DFT results

| formula | theory | length of the newly formed Sn–H bond in the first product [angstrom] | Mayer bond order between the newly bonded Sn and H atoms in the first product | Sn Hirshfeld charge (first product) [e] | length of the new silicon–chlorine bond in the second reaction product [angstrom] | Mayer bond index for the Si-Cl bond formed in the second product | Hirshfeld charge on Si in the second product [e] |
|---|---|---|---|---|---|---|---|
| the gas-phase ligand exchange SnH2Cl2 + SiH4 → SnH3Cl + SiH3Cl | ωB97X-D3(BJ) | 1.70 | 0.94 | 0.45 | 2.05 | 1.13 | 0.34 |